{"formula": "Nb₃Si₂(100) surface", "sg": "P4/mbm", "case": "16.8 Å film", "xc": "LDA", "remark": "doubtful: it includes the strain energy of another functional's geometry", "γ_surf [J m⁻²]": 2.79}
{"formula": "Ti2ZnSn", "sg": "P4/mmm", "case": "Sb substituting for Sn, 1 in 8", "xc": "r²SCAN+SOC", "DOS near EF (about ±0.4 eV) [states/eV per atom]": 0.694}
{"formula": "Li₇TaO₆", "sg": "R3", "xc": "HSEsol", "calculated widest DOS gap near the Fermi level EF [eV]": 6.063, "calculated ε(lowest unoccupied) − ε(highest occupied) [eV]": 6.063}
{"formula": "Sr₄PbS₅(100) surface", "sg": "I4/mmm", "case": "8.4 Å film", "xc": "optB86b-vdW", "VBM depth below vacuum [eV]": 4.49}
{"formula": "Nb₄Cr₂RuPd", "sg": "Pm", "xc": "rMS-RPBEl", "DOS near EF (about ±0.4 eV) [states/eV per atom]": 0.804, "DOS spin polarization near EF [%]": -0.03, "largest on-site spin moment [μ_B]": 1.858}
{"formula": "Pt5Pd", "sg": "P4/mmm", "xc": "r²SCAN", "cell parameter a [angstrom]": 2.784, "lattice constant c [angstrom]": 11.77, "ρ [g/cc]": 19.69, "average nearest-neighbor distance [angstrom]": 2.777, "shortest interatomic distance [angstrom]": 2.771}
{"formula": "orthorhombic KH₂PO₄", "case": "Ge at the P position, 1 in 4", "xc": "GGA-PBEsol", "total magnetic moment per cell [μ_B]": 1, "largest on-site spin moment [μ_B]": 0.200}
{"formula": "V₂WFe", "sg": "Fm-3m", "xc": "SG4", "V/N [Å^3/atom]": 12.8}
{"formula": "V₆PtNi", "sg": "Pm-3", "case": "Li at the Ni position, 1 in 4", "xc": "HSE06", "DOS near EF (about ±0.4 eV) [states/eV per atom]": 0.740}
{"formula": "La₅Ag₄Cu(101) surface", "sg": "P4/mmm", "case": "7.2 Å film", "xc": "r²SCAN", "calculated band gap [eV]": 0.00}
{"formula": "Ti₅Ru₃(110) surface", "sg": "P4/mmm", "case": "6.5 Å film", "xc": "r²SCAN+SOC", "remark": "doubtful: it includes the strain energy of another functional's geometry", "γ_surf [J m⁻²]": 2.41}
{"formula": "CdHg₃O₄", "sg": "Pm", "xc": "r²SCAN+D3(BJ)", "ρ [g/cc]": 10.53, "average nearest-neighbor distance [angstrom]": 2.077, "cell parameter a [angstrom]": 3.478, "lattice parameter b [angstrom]": 5.216, "lattice constant c [angstrom]": 6.873, "conventional-cell β [deg]": 100.2}
{"formula": "Ta₆VMo₅C₂N₆", "sg": "Cm", "case": "close pair", "xc": "HSE06", "remark": "doubtful: it includes the strain energy of another functional's geometry", "energy of the pair relative to the two isolated defects [eV]": -0.824}
{"formula": "CaPt₂AlGe", "sg": "P4/nmm", "case": "neutral Al vacancy, 30-atom cell", "xc": "r²SCAN", "average outward displacement of the defect's nearest neighbors [angstrom]": 0.029, "max. displacement of host atoms [angstrom]": 0.051}
{"formula": "CuAlSSe(010) surface", "sg": "Cc", "case": "15.3 Å film", "xc": "HSE06", "calculated direct gap Eg,dir [eV]": 2.868}
{"formula": "TiSn3S6Se2", "sg": "P3m1", "case": "neutral Se vacancy (site 1 of 2), 36-atom cell, from the pure elements", "xc": "r²SCAN+D3(BJ)", "energy of formation [eV]": 1.53}